Task: estimate the HSE result for Au2 Nb1 V1 (space group P4/mmm, tetragonal).
Answer: mean density of states in a window of roughly ±0.2 eV centred on EF 0.623 states/eV per atom and mean magnitude of the group velocity on the Fermi surface 4.882 10⁵ m/s

Task: estimate the r²SCAN+SOC result for Ir1 Nb1 Ta1 Ti1 (space group F-43m, cubic).
Answer: mean density of states in a window of roughly ±0.2 eV centred on EF 0.729 states/eV per atom and mean magnitude of the group velocity on the Fermi surface 3.623 10⁵ m/s

Q: What does optB88-vdW give for SnMoS4 (space group Amm2)?
A: The mean density of states in a window of roughly ±0.2 eV centred on EF is 0.496 states/eV per atom.

Task: estimate the WC result for Al4 Nb1 Zr1 (space group F-43m, cubic).
Answer: mean density of states in a window of roughly ±0.2 eV centred on EF 0.395 states/eV per atom

Task: estimate the rev-vdW-DF2 result for C3 Ta1 Zr2 (space group P-3m1, trigonal).
Answer: mean density of states in a window of roughly ±0.2 eV centred on EF 0.253 states/eV per atom

Task: estimate the r²SCAN result for Hg1 In4 Se1 Te2 (space group P2/m, monoclinic) (P = 2 GPa).
Answer: mean density of states in a window of roughly ±0.2 eV centred on EF 0.358 states/eV per atom

Task: estimate the rVV10 result for ordered PtS1.5Te0.5 (space group P3m1, trigonal) (+3% (0001) biaxial strain, out-of-plane dimension fixed).
Answer: mean density of states in a window of roughly ±0.2 eV centred on EF 0.251 states/eV per atom, E_strain 23.68 meV per atom and mean in-plane stress (negative in compression) 5.724 GPa

Q: What does optB86b-vdW give for CuAl (space group P6/mmm)?
A: The mean density of states in a window of roughly ±0.2 eV centred on EF is 0.289 states/eV per atom.

Q: What does GGA-PBEsol give for C1 Ti1 (space group P6/mmm, hexagonal) (cell parameters taken from TiO)?
A: The mean density of states in a window of roughly ±0.2 eV centred on EF is 0.644 states/eV per atom, the ħω_p (directional average) is 5.296 eV, the basal-plane Drude plasma energy ħω_p is 4.510 eV, the Drude plasma energy ħω_p along the c axis is 6.594 eV, the (ρλ)_avg over directions is 8.021 10⁻¹⁶ Ω m² and the product of resistivity and electron mean free path in the ab plane is 11.11 10⁻¹⁶ Ω m².

Task: estimate the v2-sregTM result for B20 MnSi (under biaxial strain of +2.25% in the (001) plane).
Answer: mean density of states in a window of roughly ±0.2 eV centred on EF 0.701 states/eV per atom, spin polarization P close to the Fermi level 10.90 % and largest local spin magnetic moment μ_spin 1.960 μB
As measured, unstrained MnSi (cubic B20, P213) has an ordered moment of 0.4 μB (for Mn, helimagnetic ordered state).

Q: What does GGA-PBEsol give for Al1 Ba1 Ga2 Zn1 (space group I-4m2, tetragonal) (uniaxial strain ε = +2% along [001])?
A: The mean density of states in a window of roughly ±0.2 eV centred on EF is 0.314 states/eV per atom, the E_strain is 1.715 meV per atom and the applied uniaxial stress (σ > 0 for tension) is 1.303 GPa.

Task: estimate the HSE result for Ba2 Bi1 Cd6 Sb1 (space group Amm2, orthorhombic) (cell parameters taken from Ba2In6BiSb).
Answer: mean density of states in a window of roughly ±0.2 eV centred on EF 0.220 states/eV per atom

Q: What does r²SCAN+SOC give for S1 Se1 Ti1 (space group P2_1/m, monoclinic)?
A: The mean density of states in a window of roughly ±0.2 eV centred on EF is 0.156 states/eV per atom.

Task: estimate the DFT-LDA result for WMoSiGe3 (space group Cm) (+1% uniaxial strain along [100]).
Answer: mean density of states in a window of roughly ±0.2 eV centred on EF 0.218 states/eV per atom, E_strain 1.710 meV per atom and applied uniaxial stress (σ > 0 for tension) 3.782 GPa

Task: estimate the HSE result for Mg2 Ni1 Sc2 (space group I4/mmm, tetragonal).
Answer: mean density of states in a window of roughly ±0.2 eV centred on EF 0.394 states/eV per atom, arithmetic mean of the Voigt and Reuss shear moduli 36.90 GPa, Hill-averaged Young's modulus 92.09 GPa, elastic constant C11 146.7 GPa, elastic constant C12 14.26 GPa and elastic constant C13 43.33 GPa

Q: What does r²SCAN give for Ir5 Pt3 (space group P4/mmm, tetragonal) (P = 2.5 GPa)?
A: The mean density of states in a window of roughly ±0.2 eV centred on EF is 1.204 states/eV per atom.